With DFT (r2SCAN), we obtain for the Al5Ni2PtCo2(110) surface in P4/mmm, tetragonal (8.0 Å thick) a surface formation energy of 1.9 J m-2. Calculations on the Pt7MnSi2(100) surface in I4/mmm, tetragonal (5.9 Å thick) with r2SCAN+rVV10 (remark: not the ground state; doubtful: it includes the strain energy of another functional's geometry) yield a surface formation energy of 2.3 J m-2. Calculations on the MoAgLiO4(100) surface in I-4, tetragonal (5.0 Å thick) with DFT-PBEsol yield a surface formation energy of 0.3 J m-2. Calculations on the Al2Ru(001) surface in I4/mmm, tetragonal (4.2 Å thick) with revTPSS yield a surface formation energy of 1.9 J m-2. Calculations on the (010) surface of LiMgInO3 in Imm2 (6.4 Å film) with hybrid DFT (HSE06) yield a surface formation energy of 0.9 J m-2. With DFT (r2SCAN), we obtain for the In2CuCa(010) surface in Cmcm, orthorhombic (16.0 Å thick) a surface formation energy of 0.7 J m-2. With rVV10, we obtain for the GaYN2(11-20) surface in P3m1, trigonal (5.3 Å thick) (remark: doubtful: it includes the strain energy of another functional's geometry) a surface formation energy of 1.2 J m-2. With hybrid DFT (HSE06), we obtain for the AlRuMo(110) surface in I4mm, tetragonal (6.2 Å thick) (remark: doubtful: it includes the strain energy of another functional's geometry) a surface formation energy of 2.7 J m-2.